First-principles data

formula; symmetry; system; theory; remark; result
SiSbTe3; R-3; sheet, 2 layers; r²SCAN+rVV10; -; electron affinity χ 3.90 eV
monoclinic thallium nickel oxide TlNi3O6 (010); C2/m; t_film = 8.4 Å; r²SCAN; -; electron affinity χ 5.42 eV
hexagonal intermetallic Ba3Sr2Al5Sn; P-6m2; Sn_Al[0] center (4-fold site), 33-atom supercell, referenced to the pure elements; HSE; doubtful: it includes the strain energy of another functional's geometry; formation energy -0.43 eV
Ni2PtF8; -; (001) film, about 8 Å thick (on the ordered crystal's own axes), with H for the outermost F; PBEsol+DMFT; -; "maximum PM-phase persistent d-shell moment 1.938 μ_B; highest instantaneous on-site magnetic moment of the d electrons 1.956 μ_B"